DFT results

SiH4 adsorbate on a tetragonal MoSi2(112) slab with Si termination and a pre-existing Cl adlayer of 8.1 atoms nm⁻², slab area 1.24 × 10⁻¹⁴ cm² per cell / rev-vdW-DF2 (remark: the surface itself rearranges; the layer has a lower arrangement that the search missed; may include a further rebuilding of the surface) / net Bader charge of the adsorbate: 0.02 e / Δφ on adsorption: -0.05 eV / highest harmonic vibrational frequency of the adsorbate: 2189 1/cm
2H-phase WS2 (P63/mmc) with 4.17% Hf-for-W substitution (dopant concentration 7.7×10²⁰ cm⁻³), bulk layered structure, superlattice of neutral dopant atoms, dopant-free r2SCAN+rVV10 cell parameters / r²SCAN+rVV10 (remark: not checked against measurements) / average relative change in lattice parameter for an unconstrained cell: 0.085 % / c-axis strain εc for an unconstrained cell: -0.972 % / relative change in lattice parameter perpendicular to c at zero stress: 0.613 % / dopant lattice expansion coefficient β = (Δa/a)/N: 1.10 Å^3 / calculated band gap change due to dopant-induced lattice strain alone: -0.058 eV